First-principles data

Within DFT-PBEsol, half-Heusler ZrCoBi (-0.75% uniaxial strain parallel to [110]) (remark: without LO-TO splitting) is found to have a top optical phonon of 226 cm⁻¹.